Computed values

We ran DFT-HSE06 on Pt in an interstitial position (Pt$_{i}$) in hexagonal BN (remark: a lower state may be missing; a charge may not be stable; this method missed its lab check) and found that its most positive thermodynamically stable charge state is 2 e. We ran r2SCAN+rVV10//rev-vdW-DF2 on the conversion of Ta(NH)Cl$_5$* to Ta(HCl)NCl$_4$* on N-terminated ε-TaN(10-11) (remark: the same calculation in rev-vdW-DF2 missed its lab check; the path may rise further; only an estimate, as no saddle converged; the top lies below the separated reactants or products) and found that its energy barrier for the surface reaction from the adsorbed initial state is 0.64 eV.